DFT results

At the PBE level, monoclinic K2CuF4 (P21/c) shows a largest local spin magnetic moment μ_spin of 0.680 μ_B.